Calculated properties

Formula	Symmetry	System	lab value	Method	Remark	Result
Al2SeS	Pmn21, No. 31	-	-	MACE-MPA-0 (machine-learned potential)	doubtful: it relaxed to a cell whose proportions differ from the given one's by over 8%	volume 25.2 Å³/atom
Ga2PAs	P3m1, No. 156	under biaxial strain of +2.4% in the (0001) plane	-	GFN1-xTB (tight binding)	-	volume 24.0 Å³/atom
PtPb4C4Sn	P3m1, No. 156	-	-	r2SCAN+rVV10	-	electronic density of states near the Fermi level (within about 0.2 eV) 0.458 states/eV per atom
MgZn2O3	P3m1, No. 156	-	-	vdW-DF-C09	-	effective mass of electrons 0.22 mₑ
zinc-blende WN	-	-	WN (phase not stated): formation enthalpy = -24 kJ/mol	revPBE	doubtful: it includes the strain energy of another functional's geometry	formation enthalpy 0.34 eV atom⁻¹
SnSiO4	Pc	-1% biaxial strain in the (001) plane	-	DFT-r2SCAN	-	effective mass of electrons 0.60 mₑ
BiAlN2	P4/mmm, No. 123	-	-	DFT-PBE	-	volume 13.6 Å³/atom
Li2CuBr3	P-3m1	-	-	DFT-PBEsol	-	minimum optical phonon frequency ω_min at the Γ point (imaginary modes negative) 40.39 1/cm; ε_∞ (isotropic average) 4.566; mean long-wavelength refractive index 2.137; optical birefringence (extraordinary minus ordinary) -0.085
Zn2Cr3FeO8	C2/m, No. 12	-	-	PBE+U	-	formation enthalpy -2.14 eV atom⁻¹
SrCaTa2O6	I-42m, No. 121	-	-	DFT-PBE	-	a 5.667 Å; c lattice constant 8.131 Å; density ρ 7.448 g/cc; mean distance to the closest neighbouring atom 2.150 Å
In2Al2PSbAs2	C2, No. 5	-	-	DFT-PBE	without LO-TO splitting	highest phonon wavenumber at q = 0 (without LO–TO splitting) 394 1/cm
CoZnOS	P3m1, No. 156	-	-	MACE-MPA-0 (machine-learned potential)	-	volume 15.8 Å³/atom